{"compound": "BaRh2In", "system": "slab cut parallel to the (10-10) plane, ~12 Å thick, indexed on the ordered crystal's axes, outermost Rh replaced by Co", "method": "HSE06", "net magnetic moment [μB per atom]": 0.46}
{"compound": "MnPt5", "space_group": "C2/m", "method": "r2SCAN", "remark": "not the ground state", "net magnetic moment [μB per atom]": 0.79}